MACE-MPA-0 (machine-learned potential) gives a neutral Ni vacancy (V(Ni)) in FePt4Ni4 [I4/mmm, no. 139] (27-atom cell, from the pure elements) a formation energy of 1.34 eV.
PBEsol gives a neutral Ti vacancy (V(Ti)) in Ti2NbTa2C5 [R-3m, no. 166] (40-atom cell, from the pure elements) a formation energy of 7.73 eV.
MACE-MPA-0 (machine-learned potential) predicts that a neutral Se vacancy (V(Se)) (site 9 of 9) in Pt5SSe9 [P3m1, no. 156] (60-atom cell, from the pure elements) (remark: doubtful: it includes the strain energy of another functional's geometry) has a formation energy of 1.47 eV.
OFR2 gives a neutral In-on-Pt antisite (site 2 of 4) in Ti2Pt9In [P4/mmm] (24-atom cell, from the pure elements) (remark: doubtful: it includes the strain energy of another functional's geometry) a formation energy of 0.81 eV.
PBEsol predicts that a neutral N interstitial in VNi6In [P4/mmm] (32-atom cell, from the pure elements) has a formation energy of 0.19 eV.
HSE06 predicts that a neutral Si-on-Al antisite (Si(Al)) in GdAl2Si2 [P-3m1, no. 164] (30-atom cell, from the pure elements) (remark: doubtful: it includes the strain energy of another functional's geometry) has a formation energy of 0.90 eV.
PBEsol gives a neutral Zr-on-In antisite in Y3In3ZrTe8 [R-3m] (30-atom cell, from the pure elements) (remark: doubtful) a formation energy of 0.55 eV.
r2SCAN predicts that a neutral C self-interstitial (C(i)) in Ti8AlC4 [C2/m, no. 12] (26-atom cell, from the pure elements) has a formation energy of -0.91 eV.
SevenNet-0 (machine-learned potential) gives a neutral Sn vacancy (site 1 of 3) in Ni2InSn [Pmm2] (24-atom cell, from the pure elements) a formation energy of 2.28 eV.
r2SCAN gives a neutral Cu vacancy (V(Cu)) (site 4 of 4) in AuCu7Sn8 [P-3m1, no. 164] (48-atom cell, from the pure elements) a formation energy of 0.55 eV.
AM05 predicts that a neutral Te vacancy (V(Te)) (next to 5 Pb and 1 Sr) in SrPb3Te4 [Cmmm, no. 65] (32-atom cell, from the pure elements) (remark: doubtful: it includes the strain energy of another functional's geometry) has a formation energy of 2.40 eV.
MACE-MPA-0 (machine-learned potential) predicts that a neutral Y-on-Ru antisite (Y(Ru)) in KYRuH6 [F-43m, no. 216] (72-atom cell, from the pure elements) has a formation energy of 2.33 eV.
SCAN predicts that a neutral P-on-As antisite (site 1 of 4) in In2GaPAs2 [Pm] (24-atom cell, from the pure elements) (remark: doubtful: it includes the strain energy of another functional's geometry) has a formation energy of -0.06 eV.
PBEsol gives the neutral O interstitial (O(i)) in Sc4TeSe3 [Pmmm, no. 47] (32-atom cell, from the pure elements) a formation energy of -3.99 eV.
r2SCAN gives a neutral Ba vacancy in Ba2AuInO4 [P4/mmm] (32-atom cell, from the pure elements) a formation energy of 7.57 eV.
PBEsol predicts that a neutral Cu interstitial in Ag2AuGaF6 [C2/m] (30-atom cell, from the pure elements) has a formation energy of 1.31 eV.